Formula; Symmetry; Theory; Result
LuY₂O₄I; Amm2; HSE06; calculated band gap 5.51 eV
scheelite-type NaIO₄; I4₁/a; diffusion Monte Carlo on cohesion (with LDA's fixed nodes, against r2SCAN); DMC correction to the cohesive energy -0.10 eV/atom
CaMgN₂; P6₃/mmc; r2SCAN; volume 12.2 Å³ per atom
Rb₂SbCl₆; C2/m; HSE06; calculated band gap 0.76 eV